{"formula": "gaseous Hf(NMe2)2⁺", "case": "doublet, cation of: bis(dimethylamido)hafnium", "xc": "ωB97X-D3(BJ)", "centre-to-ligand Hf–N distance [Å]": 1.948, "bond angle ∠(N–Hf–N) [degrees]": 115}
{"formula": "gas-phase reaction AsHCl2 → AsCl2 + H", "xc": "a collision-limit estimate on PBE0-D3(BJ)", "remark": "not checked against measurements", "log10 of the upper limit to the high-pressure-limit rate constant (s⁻¹) at 200 °C": -12.6, "log10 of the upper limit to the high-pressure-limit rate constant (s⁻¹) at 300 °C": -7.5, "log10 of the upper limit to the high-pressure-limit rate constant (s⁻¹) at 400 °C": -4.0}
{"formula": "monoclinic Ga2O3", "case": "interstitial carbon atom, net spin 1 μB at charge +3 and 0 μB at charge +2, in a metastable form at charge +3", "xc": "DD-r2SCAN", "remark": "one charge is never the lowest (negative U); one vibration describes it poorly; such values missed their lab check", "Huang–Rhys factor for lattice relaxation after the charge-state change +2 → +3, evaluated in charge state +3": 52, "effective phonon energy ħΩ in charge state +3, along the +3/+2 configuration coordinate [meV]": 32, "Huang–Rhys factor for lattice relaxation after the charge-state change +3 → +2, evaluated in charge state +2": 53, "effective phonon energy ħΩ in charge state +2, along the +3/+2 configuration coordinate [meV]": 46}
{"formula": "a-HfO2 (F coverage: 6.7 nm⁻²)", "case": "reaction SiMe3(NMe2) → SiMe3* + NMe2* (SiMe3(NMe2) = (dimethylamino)trimethylsilane), 1.19 nm² cell", "xc": "ωB97M-V//r2SCAN+rVV10", "remark": "r2SCAN+rVV10 missed its lab check on barriers; a lower path may exist; one patch of a glass that a learned potential made; the slab has a lower form", "activation energy Ea referenced to the adsorbed state [eV]": 1.53, "energy of the transition state with respect to the separated reactants [eV]": -0.14}
{"formula": "Al3Sc(111), Al/Sc-terminated: C2H6* → 2 CH3*", "xc": "rev-vdW-DF2", "dTS(C–C) of the breaking bond [Å]": 2.34, "transition-state imaginary-mode wavenumber with immobile slab atoms, sign dropped [cm-1]": 652, "q_ads(TS), net Bader charge [e]": -0.45, "zero-point energy correction to the forward activation energy [eV]": -0.17}
{"formula": "fluorinated (-111) surface of monoclinic ZrO2 with 18.0 F atoms per nm²", "case": "ligand transfer F* + BCl3 → Cl* + BFCl2, which hands Cl to a top Zr atom (originally bonded to 5 F and 3 O), 1.33 nm² cell", "xc": "ωB97M-V//r2SCAN+rVV10", "remark": "not checked against measurements; includes a rearrangement after desorption; the starting site has a lower form; the surface is metastable, as it has a lower form", "E_des(product) [eV]": -0.08}
{"formula": "PO adsorbed on Mo(110)", "xc": "RPBE//rev-vdW-DF2", "remark": "the same calculation in rev-vdW-DF2 missed its lab check", "E_form (ref. H2O(g), PH3(g), H2(g)) [eV]": -1.70}
{"formula": "isolated neutral C–Ar atom pair", "case": "lowest electronic state found, relative to the separate atoms", "xc": "scalar-relativistic Hartree-Fock", "remark": "not checked against measurements", "V(r = 1.4 Å) [eV]": 5.547, "V(r = 1.5 Å) [eV]": 4.053, "V(r = 1.6 Å) [eV]": 3.042, "V(r = 1.8 Å) [eV]": 1.770, "V(r = 2 Å) [eV]": 1.022, "V(r = 2.2 Å) [eV]": 0.574}